Calculations on the gas-phase reaction SiCl3(NEt2) → SiCl3 + NEt2 with CCSD(T)//PBE0-D3(BJ) (remark: not checked against measurements) yield a bond dissociation enthalpy at 298 K of 411.7 kJ/mol.
With scalar-relativistic r2SCAN, we obtain for an isolated pair of neutral Y and Tc atoms (lowest electronic state found, classical scattering by the repulsive part of the potential, Tc striking Y at rest, by laboratory energy) (remark: not checked against measurements) a nuclear stopping cross section per target atom at a projectile energy of 210 eV of 469 eV Å², a nuclear stopping cross section per target atom at a projectile energy of 630 eV of 941 eV Å², a nuclear stopping cross section per target atom at a projectile energy of 2101 eV of 1790 eV Å² and a nuclear stopping cross section per target atom at a projectile energy of 6304 eV of 2800 eV Å².
With DFT (r2SCAN), we obtain for Gd-Ta co-doped m-Hf0.5Zr0.5O2 (P21/c), 12.5 cat% Gd and 12.5 cat% Ta (0 GPa, Hf12Zr12Gd4Ta4O64 quasirandom supercell, single configuration) (remark: not checked against measurements) an average ion-clamped dielectric constant ε_∞ of 4.75.
Calculations on a Zr-for-W substitution (Zr_W) in 2H-tungsten diselenide with hybrid DFT (HSE06) yield a minimum stable charge q_min of -2 e.
Calculations on a N3≡Si• dangling bond near the Si3N4/GaN polar-face interfaces (1.0 Å into the amorphous Si3N4 from interface 2, the N face, (000-1), of GaN against Si3N4, total charge 0, reaction: Si• + HF → Si-F + H) with hybrid DFT (HSE06) (remark: one path at one site in one model; the released atom ends up bonded, not free; not checked against measurements) yield a barrier for the forward reaction of 0.27 eV.
Calculations on HF* → F* + H* on CO-precovered Ru(0001) (3.9 CO/nm²) (1.02 nm² surface supercell) with r2SCAN+rVV10//rev-vdW-DF2 (remark: not checked against measurements) yield a ΔE_rxn (species adsorbed separately) of -0.71 eV.
With HISS, we obtain for a S-for-O substitution (S_O) in c-indium oxide (total spin moment of 0 μB in the +6 charge state and 1 μB in the +5 charge state) (remark: it has rearranged away from the named sites; the same atoms are lower as another defect; one charge is never the lowest (negative U); an unsure charge correction) a generalized coordinate change ΔQ, charge states +6/+5 of 7.29 amu^½ Å and a maximum atomic displacement between charge states +6 and +5 of 1.03 Å.
With r2SCAN+rVV10//rev-vdW-DF2, we obtain for SiCl2I* → SiCl2* + I* on the Si-terminated Mo3Si(110) surface (remark: the same calculation in rev-vdW-DF2 missed its lab check) an intrinsic activation energy of the surface step, from the adsorbed reactant of 0.08 eV.
Calculations on a C-for-Al substitution (C_Al) in alpha-alumina (charge state +3, total spin 1, approximate point group C1) with PBEsol on HSE06 geometries yield a total spin population on the Al atoms of -0.02 electrons, a total spin population on the C atoms of 0.00 electrons and a total spin population on the O atoms of 2.02 electrons.
Calculations on butyltrihydroxysilane adsorbed on amorphous HfO2 film surface with an areal OH density of 6.7/nm² (1.19 nm² surface unit cell) with ωB97M-V//r2SCAN+rVV10 (remark: not checked against measurements; one patch of a glass that a learned potential made) yield a ΔE_ads for the molecularly adsorbed state (negative = stable) of -1.97 eV.
With r2SCAN+rVV10//rev-vdW-DF2, we obtain for the reaction Ta(NH3)I3* → Ta(NH3)I2* + I* on N-terminated ε-TaN(10-11) (remark: the same calculation in rev-vdW-DF2 missed its lab check; the saddle has no imaginary mode on a rigid slab) an intrinsic activation energy of the surface step, from the adsorbed reactant of 0.04 eV.
Calculations on scission of chemisorbed SiI2OH into adsorbed SiI2 and adsorbed OH on CsCl-type RuSi(110) with Ru/Si termination with harmonic transition-state theory on r2SCAN+rVV10//rev-vdW-DF2 (remark: the same calculation in rev-vdW-DF2 missed its lab check on barriers) yield a log10 k_fwd (s⁻¹) at 200 °C of -2.6, a log10 k_fwd (s⁻¹) at 300 °C of 0.0, a log10 k_fwd (s⁻¹) at 400 °C of 1.9 and a log10 of the reverse rate constant in s⁻¹ at 300 °C, per site at unit coverages of 12.0.
Calculations on the gas-phase abstraction Cu(iPr-amd) + H → Cu(CH3CH(CH2)NC(CH3)NCH(CH3)CH3) + H2 (iPr-amd: N,N'-diisopropylacetamidinate) with PBE0-D3(BJ)//ωB97X-D3(BJ) (remark: the same calculation in ωB97M-V missed its lab check on activation energies) yield an activation enthalpy at 298 K relative to the separated reactants on the doublet surface of -5.9 kJ/mol.
Calculations on substitutional F at the O site in low-density amorphous InGaZnO4 (ρ = 5.53 g/cm³) (O site originally coordinated by two Ga at 1.81 and 1.90 Å and one In at 2.14 Å) with hybrid DFT (HSE06) (remark: a learned potential made the glass; not checked against measurements; one site in one model) yield a reaction energy E_r for occupying the vacant O site from ½F2 (charge state going from 0 to +1, electron chemical potential at the CBM, negative if downhill) of -4.48 eV and a reaction energy E_r for occupying the vacant O site from ½F2 (charge state going from +2 to +1, electron chemical potential at the CBM, negative if downhill) of -4.18 eV.
With DFT (r2SCAN), we obtain for Ag substituting for Ru at the Σ5 (310)[001] symmetric tilt grain boundary in CsCl-type RuAl (one solute atom per 0.84 nm²) (remark: not checked against measurements) an impurity segregation energy at the most favourable site with respect to a substitutional lattice site in bulk RuAl (negative = exothermic) of -0.02 eV.
With r2SCAN+rVV10, we obtain for cation–anion codoped Pca2₁ ZrO2 (Sc on 6.25% of cation sites, F on 3.12% of anion sites) (0 GPa, Zr30Sc2O62F2 quasirandom supercell, single configuration) an effective coordination number of F of 2.9 and an average bond distance of F to its bonded neighbors of 2.218 Å.
With detailed balance with unit sticking on r2SCAN+rVV10//rev-vdW-DF2, we obtain for AlH2(N(CH3)2) adsorbed on Al/Ir-terminated IrAl(110) (remark: the same calculation in rev-vdW-DF2 missed its lab check on binding energies; a bond is so stretched that an adsorbate may be little more than its pieces) a lg(k_des/s⁻¹) at T = 200 °C of -28.0, a lg(k_des/s⁻¹) at T = 300 °C of -20.3 and a lg(k_des/s⁻¹) at T = 400 °C of -14.9.
With r2SCAN+rVV10, we obtain for the reaction Si-O + H2 → Si-H + H-O of one molecule with one Si-O bond in OSG (SiCOH) with one methyl group per three Si atoms (modeled as Si30C10O55H30) (molecule-free starting geometry, one bond chosen for a low-lying saddle point: length 1.62 Å, target Si attached to 4 O, departing O attached to 2 Si at 122° relative to the bond) (remark: the glass is a bond-switching model) a Bader charge on Si at the site of attack of 3.26 e and a leaving O Bader charge of -1.63 e.
Calculations on the Ga self-interstitial (Ga_i) in gallium phosphide (charge 0, spin 1/2, about Cs symmetry, nucleus: P with 4 Ga at 2.35 to 2.36 Å, 5.31 Å from the atom with the most spin, mean of 2 alike) with PBEsol on HSE06 geometries (remark: this charge is never the stable one; the state is in doubt) yield a ∫(ρ↑ − ρ↓) dV over the atom's Voronoi cell of 0.011 electrons.
With LAK on r2SCAN geometries, we obtain for 4H-SiC (P63mc) with B on 2.08% of the C sites (1.0×10²¹ cm⁻³) (periodic array of neutral dopants, site beside 4 Si (quasi-cubic), at the undoped r2SCAN lattice, site symmetry 3m, no spin-orbit coupling) (remark: the same calculation in HSE06 missed its lab check; another form is close in energy, and other methods may prefer it; the mass is rough, as the band is strongly mixed) a hole optical effective mass of 1.44 m0 and an ω_p (unscreened) of 0.982 eV.
Calculations on an In atom (bonded to 6 O; 3.91 Å from the defect) at an O vacancy holding one H (charge -1; as H on metal; the missing O was bonded to 2 In, 1 Ga and 1 Zn; nearest metals Ga at 2.0 Å, In at 2.2 Å, In at 2.2 Å, Zn at 2.3 Å and In at 3.4 Å) in amorphous In-Ga-Zn oxide (In:Ga:Zn = 5:1:3) with HSE06 on r2SCAN geometries (remark: such values missed their lab check, which had only other elements; a learned potential made the glass; it may ionize in a larger cell; metals trap two of the electrons, and in HSE06 such forms are almost never as stable as charge +1) yield a QCC C_Q for In-115 of -93 MHz.
With DD-RSH-CAM, we obtain for an O interstitial defect (O_i) in indium aluminum nitride (InAl7N8) [#8] (ordered alloy) (remark: a lower state may be missing; this method missed its lab check) a (+/0) thermodynamic transition level above the valence band edge of 1.95 eV, a (+/0) thermodynamic transition level below the conduction band edge of 3.28 eV, a (0/2−) thermodynamic transition level above the valence band edge of 3.48 eV and a (0/2−) thermodynamic transition level below the conduction band edge of 1.75 eV.
Calculations on a C-for-Ga substitution (C_Ga) in β-gallium oxide (tetrahedral Ga site, charge +1, C relaxed off the site, no free-carrier scattering, 1e20 defects/cm³, 300 K, relaxation-time approximation) with PBEsol (partly with r2SCAN force constants) + T-matrix and Boltzmann transport (remark: the same calculation in r2SCAN missed its lab check on dopants that give free carriers; the defect's scattering is probably a little low) yield a frequency up to which the spectral thermal conductivity integrates to 50% of κ_lat of 2.0 THz and a phonon mean free path ℓ at which the normalised accumulated κ is 50% of 77 nm.
With r2SCAN+rVV10, we obtain for Y-doped wurtzite Al0.83Sc0.17N with Y on 2.08% of cation sites (0 GPa, Al39Sc8YN48 quasirandom supercell, single configuration) an effective coordination number of Al of 4.0, an average bond distance of Al to its bonded neighbors of 1.901 Å, an effective coordination number of Y of 4.0, an average bond distance of Y to its bonded neighbors of 2.169 Å, an effective coordination number of Sc of 4.0 and an average bond distance of Sc to its bonded neighbors of 2.063 Å.
Calculations on N migration by the interstitial mechanism in Al3Sc [Pm-3m] (at the highest saddle for diffusion in three dimensions, N next to 2 Al and 2 Sc) with DFT (r2SCAN) yield a N Bader charge of -2.28 e and a N Bader volume of 14.7 Å^3.
With r2SCAN-D4//ωB97X-D3(BJ), we obtain for the gas-phase dissociative electron attachment e⁻ + nHexNH2 → CH3CH2CH2CH2CH2CHNH2⁻ + H (parent molecule: hexylamine) (remark: not checked against measurements) a 0 K thermochemical threshold energy of 4.05 eV.
Calculations on the surface reaction CH3C(CH)N(ads) + O(ads) → CH3C(C)N(ads) + OH(ads) on Mo(321) with RPBE//rev-vdW-DF2 yield a ΔE‡ from the separately adsorbed reactants of 1.37 eV.
Calculations on the reaction Si-H* + MoOCl4 → Si-(MoOCl4·H)* on 4H-SiC(0001), with one H on each top Si atom (0.98 nm² cell, gas at 10 Pa) with transition-state theory on HSE06-D3(BJ)//r2SCAN+rVV10 (remark: r2SCAN+rVV10 missed its lab check on sticking probabilities; on the hexagonally stacked one of this polytype's two terraces) yield a log10 of the back-reaction rate constant in s⁻¹ at 250 °C of -3.5.
With hybrid DFT (HSE06), we obtain for an nitrogen vacancy in an O-rich TiN(001)/a-Al2O3/TiN(001) stack (5.2 additional O per nm²) (4.3 Å deep in the electrode from interface 1, site with 6 Ti nearest neighbours, areal density 8.6×10¹³ cm⁻²) (remark: one site in one model; not checked against measurements) a defect formation energy at the electrode Fermi level, referenced to N2 molecules of 2.96 eV.
Calculations on Ni on Si's site at the Frank partial of interstitial type in Si [Fd-3m] (Burgers vector 1/3⟨111⟩, line along ⟨110⟩, fault plane (111), core structure: 5/7 ring, with every atom fourfold, one defect per 15.4 Å of line) with HSE06 on r2SCAN geometries (remark: the same calculation in r2SCAN missed its lab check) yield a defect–dislocation interaction energy at E_F = E_g/2 above the VBM, attraction counted as positive, charge 0 at the core and -1 in bulk of 1.92 eV, a binding energy to the dislocation in charge state 0 (positive = attractive) of 1.92 eV and a binding energy to the dislocation in charge state -1 (positive = attractive) of 1.84 eV.
With RPBE on rescaled r2SCAN geometries, we obtain for a free-standing 0.67 nm thick (010) film of nickel monosilicide [#62] (slab of 4 atomic layers, ordered H adlayer (3.5 atoms/nm²) on the top surface) (remark: not checked against measurements) a surface binding energy per adsorbed H atom with respect to ½ H2 (negative if favourable, not ZPE-corrected) of -0.35 eV.
Calculations on the aqueous cleavage of the Si-O bond of Si(OSiH3)2(CH3)-OSiH3 (a cluster model of a low-k organosilicate) by NH2OH (by its O) (1 M etchant, 3 more waters treated explicitly, associative channel) with ωB97M-V/C-PCM//B3LYP-D4 (remark: this method missed its lab check) yield a ΔG_RC relative to isolated reactants (T = 25 °C) of 37.8 kJ/mol, a Gibbs free energy of the first transition state (Si-O bond formation) relative to the separated reactants at 25 °C of 66.4 kJ/mol, a G(adduct intermediate) − G(separated reactants) at 25 °C of 59.7 kJ/mol, a Gibbs free energy of TS2 (Si–O bond cleavage with H transfer) relative to the separated reactants at 25 °C of 101.6 kJ/mol and a G_rel of the product complex (25 °C, reference: infinitely separated reactants) of 59.3 kJ/mol.